DFT results

Ag2GeS4Si(010) slab (space group Pmn2_1, orthorhombic), 12.8 Å film by DFT (LDA) (remark: doubtful: it includes the strain energy of another functional's geometry) -> γ_surf 0.31 J/m^2
BaClN3(010) slab (space group P2_1/m, monoclinic), 4.4 Å film by r2SCAN+SOC (remark: doubtful: it includes the strain energy of another functional's geometry) -> γ_surf 0.30 J/m^2
AlPd2(001) slab (space group I4/mmm, tetragonal), 14.8 Å film by HISS (remark: doubtful: it includes the strain energy of another functional's geometry) -> γ_surf 1.41 J/m^2
BiCoZr3(001) slab (space group P2_1/m, monoclinic), 13.9 Å film by AM05 (remark: doubtful: it includes the strain energy of another functional's geometry) -> γ_surf 1.37 J/m^2
LaO6SbZr(11-20) slab (space group P312, trigonal), 5.4 Å film by DFT-HSE06 -> γ_surf 1.10 J/m^2
B2LaRu2(010) slab (space group Fddd, orthorhombic), 6.8 Å film by HSE03 (remark: doubtful: it includes the strain energy of another functional's geometry) -> γ_surf 2.10 J/m^2
BiCsMg(100) slab (space group P4/nmm, tetragonal), 10.0 Å film by BLYP+D3(BJ) (remark: doubtful: it includes the strain energy of another functional's geometry) -> γ_surf 0.60 J/m^2
half-Heusler MnRhSb(110) slab, 10.6 Å film by WC (remark: doubtful: it includes the strain energy of another functional's geometry) -> γ_surf 1.40 J/m^2